First-principles data

compound  space group  system  functional  remark  dipolar ⁶³Cu hyperfine coupling A_dip (A∥ = A_iso + 2A_dip) [MHz]
rutile GeO₂  P4₂/mnm  Cu incorporated on the Ge sublattice (Cu_Ge), charge 0, spin 3/2, about Cs symmetry, nucleus: Cu with 6 O at 1.90 to 1.98 Å, part of the defect and with the most spin  r2SCAN on HSE06 geometries  transition-metal guests' couplings missed their lab check; the orbital term is left out, and may be large  -8.69